{"compound": "MgZr2O5", "space_group": "Cmcm", "method": "r2SCAN", "electronic permittivity by r2SCAN": 3.73}
{"compound": "rhombohedral Sb2TeBr", "space_group": "No. 166", "method": "r2SCAN", "electronic permittivity by r2SCAN": 16.35}
{"compound": "trigonal Zn5Te4Se", "space_group": "No. 156", "method": "r2SCAN", "electronic permittivity by r2SCAN": 7.46}
{"compound": "triclinic Ge4SeS3", "space_group": "No. 2", "method": "r2SCAN", "electronic permittivity by r2SCAN": 11.21}
{"compound": "rhombohedral DyCu3S3", "space_group": "No. 148", "method": "r2SCAN", "electronic permittivity by r2SCAN": 8.86}
{"compound": "tetragonal LiMg2GaSe4", "space_group": "No. 121", "method": "r2SCAN", "electronic permittivity by r2SCAN": 4.70}
{"compound": "Ag2HgSiSe2S2", "space_group": "C2", "method": "r2SCAN", "electronic permittivity by r2SCAN": 7.65}
{"compound": "orthorhombic AgHg2GaS4", "space_group": "No. 31", "method": "r2SCAN", "electronic permittivity by r2SCAN": 7.59}
{"compound": "tetragonal PrZnSbO", "space_group": "No. 129", "method": "r2SCAN", "electronic permittivity by r2SCAN": 10.31}
{"compound": "tetragonal K3Ta(O2)4", "space_group": "No. 121", "method": "r2SCAN", "electronic permittivity by r2SCAN": 2.60}
{"compound": "orthorhombic Rb3SbSe4", "space_group": "No. 62", "method": "r2SCAN", "electronic permittivity by r2SCAN": 4.22}
{"compound": "tetragonal Li2InAlTe4", "space_group": "No. 82", "method": "r2SCAN", "electronic permittivity by r2SCAN": 6.02}
{"compound": "hexagonal InAl3Te4", "space_group": "No. 186", "method": "r2SCAN", "electronic permittivity by r2SCAN": 6.92}
{"compound": "tetragonal Ag2CdSiTe4", "space_group": "No. 121", "method": "r2SCAN", "electronic permittivity by r2SCAN": 9.36}
{"compound": "δ-GaSe", "space_group": "No. 186", "method": "r2SCAN", "electronic permittivity by r2SCAN": 6.76, "experiment": "GaSe (phase not stated): electronic permittivity 7.443 (high frequency)"}
{"compound": "orthorhombic SrHg2Se2S", "space_group": "No. 36", "method": "r2SCAN", "electronic permittivity by r2SCAN": 7.67}
{"compound": "CaBe2As2", "space_group": "P-3m1", "method": "r2SCAN", "electronic permittivity by r2SCAN": 9.11}
{"compound": "cubic Mg6SiO8", "space_group": "No. 225", "method": "r2SCAN", "electronic permittivity by r2SCAN": 2.87}
{"compound": "triclinic Pb4La2O7", "space_group": "No. 2", "method": "r2SCAN", "electronic permittivity by r2SCAN": 5.16}
{"compound": "orthorhombic Ga5As3Se3", "space_group": "No. 25", "method": "r2SCAN", "electronic permittivity by r2SCAN": 8.91}
{"compound": "monoclinic Ba2PbTeO6", "space_group": "No. 12", "method": "r2SCAN", "electronic permittivity by r2SCAN": 4.58}
{"compound": "rhombohedral CdGa4Sb4S", "space_group": "No. 160", "method": "r2SCAN", "electronic permittivity by r2SCAN": 12.70}
{"compound": "DyNbO4", "space_group": "I41/a", "method": "r2SCAN", "electronic permittivity by r2SCAN": 4.45}
{"compound": "trigonal GaSiO3", "space_group": "No. 162", "method": "r2SCAN", "electronic permittivity by r2SCAN": 3.30}